Calculated properties

KNaHI (#99) by SevenNet-l3i5+D3(BJ) (machine-learned potential) → volume 31 Å^3/atom
ZrS2 (zirconium sulfide) (#137) by GLLB-SC → direction-averaged hole mass mh (harmonic mean) 0.603 mₑ
Na2H3CO4F (#11), (010) in-plane biaxial strain of +2%, no out-of-plane cell relaxation by HSE06@PBE → theoretical band-gap energy 7.0 eV
Sn2CGe (P-4m2), at 6 GPa by LDA → DOS at EF 0.078 states/eV per atom